Simulation summary

rev-vdW-DF2 gives an ordered monolayer of the phosphonic acid C10H6F17O3P (R-PO(OH)2 → RPO3* + H2, R = 1H,1H,2H,2H-perfluorodecyl) on clean aluminum (111) surface (remark: not checked against measurements; a thicker slab binds a little more weakly; a small difference, which magnifies errors) an energy change per molecule added on taking the packing density from 2.42 to 2.90 per nm² (negative if energy is released) of -4.2 eV and an energy change per molecule added on taking the packing density from 2.90 to 3.63 per nm² (negative if energy is released) of -3.6 eV. GGA-PBEsol gives W-for-Sc substitution at the Σ11 (113)[1-10] STGB of L1₂-ordered Al3Sc (0.9 solute atoms per nm²) (remark: not checked against measurements) a ΔE_seg, most stable site, referenced to the like site in bulk Al3Sc (negative for binding) of -0.81 eV.